Computed values

Calculations on an O atom (bonded to 4 In; 3.30 Å from the defect) at an O vacancy with one H 3.8 Å away (charge -1; as H on metal; the missing O was bonded to 3 In; the metals nearest to the vacant site are In at 1.8 Å, In at 1.9 Å, In at 2.2 Å, In at 3.5 Å and In at 3.5 Å) in non-crystalline In2O3 with LAK on r2SCAN geometries (remark: such values missed their lab check; a learned potential made the glass; it may ionize in a larger cell; metals trap two of the electrons, and in HSE06 such forms are almost never as stable as charge +1) yield a ¹⁷O C_Q of 2.34 MHz.

Calculations on gaseous Al(tBu)Cl2 (name: (tert-butyl)dichloroaluminium) with binary-encounter-Bethe (BEB) theory on G0W0 levels//ωB97X-D3(BJ) (remark: not checked against measurements) yield a total electron-impact ionization cross section Q_ion(10 eV) of 0.0108 Å², a total electron-impact ionization cross section Q_ion(12 eV) of 0.318 Å², a total electron-impact ionization cross section Q_ion(15 eV) of 2.63 Å², a total electron-impact ionization cross section Q_ion(20 eV) of 7.80 Å², a total electron-impact ionization cross section Q_ion(30 eV) of 14.9 Å² and a total electron-impact ionization cross section Q_ion(50 eV) of 20.3 Å².